First-principles data

* monoclinic HfO₂, Hg dopant on a Hf site, spin state with total moment 1 μB for defect charge -1 and 0 μB for defect charge -2: DD-r2SCAN (remark: the host also self-traps holes; such barriers missed their lab check, and real ones can be far lower) classical capture barrier from the configuration-coordinate curves (hole capture at charge -2) 0.59 eV, Marcus capture barrier (hole capture at charge -2) 0.22 eV